Simulation summary

compound	symmetry	lab value	theory	result
cobalt (Co)	P6₃/mmc, hexagonal	Co (close-packed): saturation moment per atom = 1.7 μB	DFT (PBE)	net magnetic moment 1.62 μB per atom
La₂Pt₂Bi	P4/mbm, tetragonal	-	r2SCAN meta-GGA	calculated band gap 0.00 eV